DFT results

| formula | symmetry | system | theory | remark | result |
|---|---|---|---|---|---|
| CH<sub>2</sub>CCHCCH adspecies on the Al termination of RuAl(100) | - | - | optB88-vdW//rev-vdW-DF2 | the same calculation in rev-vdW-DF2 missed its lab check | adsorption energy (negative if bound) -2.90 eV; formation energy (against CH4(g) and H2(g)) 6.34 eV |
| low-density amorphous InGaZnO<sub>4</sub> (4.75 g/cm³) | - | Ga atom (bonded to 4 O; 3.72 Å from the defect) at interstitial H (charge +1; as a hydroxyl; nearest metals In at 2.5 Å, In at 2.5 Å, Zn at 2.6 Å, In at 2.7 Å and In at 2.7 Å) | LAK on r²SCAN geometries | such values missed their lab check; a learned potential made the glass; the sign means little, as η is near 1 | quadrupole coupling C_Q of ⁷¹Ga 7.9 MHz |
| a free-standing (011) film of 8 cation layers cut from polar orthorhombic (Pca21) ZrO2 | - | polar axis c, with 3 HCl taken up on each face per 38 Å² cell | LDA on r²SCAN+rVV10 geometries | not checked against measurements; it may have no barrier to the lower form; some molecules are loosely bound and turn easily; sensitive to the arrangement of H; only metastable | vacuum level at the polarization's positive face minus that at its negative face -1.06 eV |
| bcc W(100) under a thin melt-quenched WO3 layer | - | layer of 45 atoms per nm², mean of 2 samples, 161 Å² surface cell | PBEsol + Boltzmann transport | the same calculation in r2SCAN missed its lab check; a learned potential made the layer; the bare face reconstructs in this cell; a lower electronic state was found but not used | diffuseness 1 - p of electron scattering (share of drift momentum lost, 0 if specular) 0.792; added resistivity times thickness per surface of a thick film 13.70 μΩ cm nm |
| amorphous In-Ga-Zn-O (In:Ga:Zn = 5:1:6) | - | O atom (bonded to 1 Ga and 3 Zn; 3.42 Å from the defect) at interstitial H (charge -1; as a hydroxyl; nearest metals In at 2.6 Å, In at 2.7 Å, In at 2.7 Å, Zn at 2.8 Å and Ga at 2.9 Å) | r2SCAN | not checked against measurements; a learned potential made the glass; metals trap two of the electrons, and in HSE06 such forms are almost never as stable as charge +1; includes a lasting rearrangement of the glass; without the cell's charged background, about 0.2 eV higher per unit of positive charge; with the core hole its sign may differ | initial-state O 1s binding-energy shift (relative to its element's mean in the defect-free film) 0.12 eV; initial-state O 1s binding-energy shift (relative to the same atom without the defect) 0.14 eV |
| decomposition of surface-bound CH<sub>3</sub>CH<sub>2</sub>CH<sub>3</sub> to surface-bound CH<sub>3</sub>CH<sub>2</sub>CH<sub>2</sub> and hydrogen adatom on Ni(111) | - | - | r²SCAN+rVV10//rev-vdW-DF2 | not checked against measurements | reaction energy (each species adsorbed separately) 0.01 eV |
| amorphous In-Ga-Zn-O (In:Ga:Zn = 2:2:1) | - | O atom (bonded to 1 In and 2 Ga; 3.50 Å from the defect) at interstitial H (charge +1; as a hydroxyl; nearest metals Ga at 2.3 Å, Zn at 2.6 Å, Ga at 2.9 Å, In at 3.1 Å and Ga at 3.2 Å) | r2SCAN | such values missed their lab check; a learned potential made the glass; includes a lasting rearrangement of the glass | quadrupole coupling C_Q of ¹⁷O 5.72 MHz; field-gradient asymmetry η 0.18 |
| tetragonal (P42/nmc) HfO2 with Al on 6.25% of the cation sites and compensating vacancies on 1.56% of the O sites | - | clamped to the polar phase's (001) plane at +3% biaxial strain, in its own lowest orientation, one quasi-random Hf30Al2O63 cell | LDA | the same calculation in r2SCAN+rVV10 missed its lab check; the tetragonal cell is distorted, and is tetragonal only on average | mean static permittivity (at fixed strain) 23.7; static permittivity normal to the film (at fixed strain, with its fourfold axis in the film's plane) 25.5; lowest principal static permittivity (at fixed strain) 17.9; middle principal static permittivity (at fixed strain) 23.5; highest principal static permittivity (at fixed strain) 29.6 |
| gas-phase dissociative electron attachment e⁻ + AlMe2I → AlMe2 + I⁻ | - | - | B2GP-PLYP-D3(BJ)//ωB97X-D3(BJ) | not checked against measurements | thermochemical threshold energy at 0 K 0.85 eV |
| the gas-phase dissociation Sn(allyl)Me3⁺ → SnMe3⁺ + allyl | - | - | ωB97M-V//ωB97X-D3(BJ) | not checked against measurements | dissociation energy at 0 K 1.05 eV |
| thermal ALD CoAl film deposited by pulsing Co(Me-amd)2 first, AlCl3 second and H2 third onto CoAl(110) terminated by both Al and Co | - | doses: 10 Pa for 2 s then 100 Pa for 10 s then 100 Pa for 10 s, with 5 s purges, Me-amd: N,N'-dimethylacetamidinate | a mean-field microkinetic model on rev-vdW-DF2 (worse than guessing on published processes) | this model missed its lab check; the model has no sink for the precursor's carbon, so any that stays limits growth; no growth of CoAl, with solid AlN favoured; that may be false, as this functional puts deposition too far uphill; not yet steady | net Al growth per cycle (100 °C) 0.00 atoms/nm²; net Co growth per cycle (100 °C) 0.038 atoms/nm² |
| Si(001)-2×1 surface without adsorbates | - | band of the Sn-H stretch of SnH3 bonded to Si (the higher in wavenumber of 2 such; one mode per cell) at the reacting site after the step SnH4(g) → SnH3* + H* (at the two atoms of one dimer (bare Si and bare Si)), 2.4 nm² cell | PBEsol | the product may have lower forms | mean length of the stretching bonds 1.714 Å |
| c-BN | - | Co atom occupying a B lattice site, charge -1, 3 unpaired electrons, no free-carrier scattering, 1e20 defects/cm³ | HSE06 (partly with r²SCAN force constants) + T-matrix and Boltzmann transport | the same calculation in r2SCAN missed its lab check on dopants that give free carriers; the defect's scattering is probably a little low; leaves out scattering by the defect's spin or reorientation | mean phonon-defect scattering rate from the force-constant change alone (3 THz) 0.094 ns⁻¹; mean phonon-defect scattering rate from the force-constant change alone (4 THz) 0.31 ns⁻¹; mean phonon-defect scattering rate from the force-constant change alone (6 THz) 1.8 ns⁻¹; mean phonon-defect scattering rate from the force-constant change alone (8 THz) 7.9 ns⁻¹; mean phonon-defect scattering rate from the force-constant change alone (12 THz) 130 ns⁻¹; mean phonon-defect scattering rate from the force-constant change alone (16 THz) 130 ns⁻¹ |
| amorphous In-Ga-Zn-O (In:Ga:Zn = 4:2:3) | - | O atom (bonded to 4 In; 3.86 Å from the defect) at an O vacancy (charge +2; the missing O was bonded to 1 In, 2 Ga and 1 Zn; nearest metals In at 2.2 Å, Ga at 2.2 Å, Ga at 2.4 Å, Zn at 3.1 Å and Ga at 3.2 Å) | r2SCAN | such values missed their lab check; a learned potential made the glass; the structure isn't a minimum in HSE06 | quadrupole coupling C_Q of ¹⁷O 1.97 MHz; field-gradient asymmetry η 0.12 |
| atomic C adsorbed on Rh(111) precovered with 3.0 I per nm² | - | 1.01 nm² cell | optB88-vdW//rev-vdW-DF2 | the same calculation in rev-vdW-DF2 missed its lab check on clean surfaces | formation energy (against CH4(g) and H2(g)) 1.55 eV; change in adsorption energy from the clean surface (positive if weaker) 0.09 eV |
| zincite (ZnO) | - | Cu atom occupying a Zn lattice site complexed with the O vacancy, charge +2, spin 1/2, about Cs symmetry, nucleus: Cu with 3 O at 1.85 to 1.89 Å, part of the defect and with the most spin | DD-PBE0 on HSE06 geometries | transition-metal guests' couplings missed their lab check; the orbital term is left out, and may be large | axial ⁶³Cu hyperfine coupling b (A∥ = a + 2b) -268 MHz |
| H on Se's site in free-standing monolayer 2H-MoSe2 | - | - | rev-vdW-DF2 | - | most stable charge with Fermi level in mid gap 0.00 e |
| α-quartz SiO2 | P3221 | S on O's site, charge +1, spin 1/2, about C1 symmetry, nucleus: O with 2 Si at 1.58 to 1.63 Å, 3.01 Å from the atom with the most spin | DD-PBE0 on HSE06 geometries | - | isotropic ¹⁷O hyperfine coupling a -3.30 MHz; axial ¹⁷O hyperfine coupling b (A∥ = a + 2b) -4.45 MHz; quadrupole coupling eQVzz/h of ¹⁷O -5.52 MHz; net spin on the atom (in its Voronoi cell) 0.024 electrons |
| Tl-doped Ge (Fd-3m, 6.8×10²⁰ cm⁻³, 1.56 at.% substitutional Tl) | - | periodic array of neutral dopants, at the undoped r2SCAN lattice, no spin-orbit coupling, conduction band edge taken at L | TASK on r²SCAN geometries | not checked against measurements | dopant scattering potential for holes (rms matrix element times cell volume, between states 0.55 Å⁻¹ apart and 0.38 eV from the band edge) 130 eV Å³ |
| gaseous C5F10O | - | name: perfluoro(3-methyl-2-butanone) | r²SCAN-D4//ωB97X-D3(BJ) | this method's mean absolute error is over its lab check's limit | vertical ionization energy 11.12 eV; adiabatic electron affinity 1.70 eV |
| gaseous SiMe(NCO) | - | name: (isocyanato)(methyl)silicon | ωB97X-D3(BJ) | - | Si-C distance (center to ligand) 1.885 Å; Si-N distance 1.747 Å; C-Si-N angle 97 degrees |
| bond scission in SiH<sub>2</sub>Br* yielding SiHBr* + H* on Si-terminated TiSi(210) (axes chosen so that b < c < a) | - | - | r²SCAN+rVV10//rev-vdW-DF2 | not checked against measurements | reaction energy (each species adsorbed separately) 0.13 eV |
| an isolated pair of neutral Te and Ba atoms | - | lowest electronic state found, relative to the separate atoms | scalar-relativistic PBE0 | not checked against measurements | interaction energy (2.4 Å apart) -1.604 eV; interaction energy (2.6 Å apart) -3.074 eV |
| Cl-terminated Ge(110) | - | reaction GeH4(g) + Cl* → GeH3* + HCl(g) (exchange with a surface group; the two bonds swap partners) at a surface Ge atom, 1.36 nm² cell | r²SCAN+rVV10 | not checked against measurements; includes a rearrangement after desorption; includes the strain of a crowded layer | overall barrier (largest rise from any state to a later one, desorption included) 2.47 eV |